First-principles data

With rev-vdW-DF2, we obtain for the band of the bend of CH bonded to two C and Hf (the 5th highest in wavenumber of 6 such; 4 modes per cell) at the reacting site after the step O-H* + HfCp2Me2 → O-Hf(C5H5)2Me* + CH4 on (101)-oriented alpha-cristobalite SiO2 with 4.9 Q3 Si-OH surface sites per nm² (computational cell 1.6 nm² in area) (remark: not checked against measurements; the product may have lower forms) an out-of-plane IR intensity per cell of 31 km/mol.